DFT results

Compound, Space group, Case, Method, Remark, Result
Ta5W4Ru, -, "(110) slab, around 9 angstroms thick, outermost ruthenium swapped out for copper", DFT (PBEsol), -, mean nearest-neighbor separation 2.685 Å; thickness between the outermost atoms 6.740 Å; nearest-neighbor distance between a substituted site and the rest of the film 2.640 Å
MgScPt, P31m, "Au substituting for Pt (next to 6 Mg and 3 Sc), 1 in 18", hybrid DFT (HSE06), -, electronic density of states near the Fermi level (within about 0.4 eV) 0.569 states/eV per atom
(311)-oriented PtAg3 surface, Pm-3m, 7.3 Å slab, r²SCAN+D3(BJ)-ATM+SOC, -, electronic density of states near the Fermi level (within about 0.2 eV) 0.345 states/eV per atom
TaHf2S4TeSe, Cm, -, DFT (LDA), doubtful: it includes the strain energy of another functional's geometry, formation energy from the elements -1.17 eV per atom
V3Cr2, I4/mmm, "Cu_Cr, 1 in every 10 substituted", DFT (PBEsol), -, ΔE_sub 0.42 eV
V2MoAu, P4/mmm, "Hg substituting for Au, 1 in 8", WC, doubtful: it includes the strain energy of another functional's geometry, ΔE_sub 0.18 eV
(001)-oriented NbSi surface, P213, 5.0 Å slab, optB88-vdW, -, workfunction 3.84 eV
HfTaS2Se2, -, free-standing 2D crystal, DFT (r2SCAN), -, lattice parameter a 3.557 Å; unit-cell parameter b 6.201 Å; thickness between the outermost atoms 3.088 Å
(100)-oriented Co5Pd2 surface, C2/m, 8.4 Å slab, DFT (r2SCAN), -, workfunction 4.56 eV
ordered Mg0.75Hg0.25S, Cmmm, "As_S (next to 2 Hg and 4 Mg), 1 in every 16 substituted", DFT (r2SCAN), -, ΔE_sub 2.56 eV
Cs2KIrF6, Fm-3m, -, BLYP, -, incompressibility 34 GPa
(110)-oriented V2Ru2Ga surface, Cmcm, 5.9 Å slab, DFT (LDA), doubtful: it includes the strain energy of another functional's geometry, surface energy 3.20 J/m2
Ba2AuSi, R3m, -, PET-MAD-S 1.6 (machine-learned potential), without LO-TO splitting, maximum zone-center phonon frequency (no LO-TO splitting) 216 1/cm
NaSr3Sb2H, Immm, "(100) surface, 7.1 Å film", hybrid DFT (HSE06), "doubtful: the run may have ended in a false, metastable or unconverged electronic or spin state", calculated energy gap 0.00 eV
Sc2AsS, R-3m, "(11-20) surface, 3.7 Å film", DFT (PBEsol), -, calculated energy gap 0.00 eV
ordered Mg0.375Cd0.25Zn0.375O, Cm, "neutral Va_Zn (site 2 of 3), 32-atom supercell", DFT (r2SCAN), -, net magnetic moment of the simulation cell (spin only) 2 μB; largest local spin magnetic moment μ_spin 0.378 μB